Calculated properties

According to r2SCAN meta-GGA, Na3Mn2TiSe6 (sodium manganese titanium selenide) (C2/m) has an average atomic basin volume of sodium from Bader analysis of 9.4 Å3, an average atomic basin volume of manganese from Bader analysis of 11.9 Å3, an average atomic basin volume of titanium from Bader analysis of 9.9 Å3 and an average atomic basin volume of selenium from Bader analysis of 33.0 Å3.